Within TASK, interstitial H near the Al2O3/In-terminated InP(001) interface (6.1 Å into the InP from interface 2, the lower cation-terminated (001) face of InP against Al2O3, bonded to 1 P at charge +1, bonded to 1 In at charge -1) (remark: one site in one model; shallow levels aren't counted; its depth differs with its charge) is found to have a stable defect charge at E_F − E_V = 0, with E_V that of InP of 1 e and a q(E_F = E_CBM), InP of -1 e.

a •In≡P2O dangling bond with an added F, near the HfO2/InP(001) interface with In termination (1.0 Å into the InP from interface 2, the lower cation-terminated (001) face of InP against HfO2) was studied in r²SCAN (remark: one site in one model; shallow levels aren't counted; a lower structure may be missing; the passivant doesn't stay bonded at the defect; the defect moves or rebonds away from this site; its depth differs with its charge), where its stable defect charge at E_F − E_V = 0, with E_V that of InP equals 2 e and its q(E_F = E_CBM), InP equals 0.00 e.